First-principles data

PtCoNi2 [R3m] / PET-OMat-S (machine-learned potential) (remark: without LO-TO splitting) / highest phonon wavenumber at q = 0 (without LO–TO splitting): 276 1/cm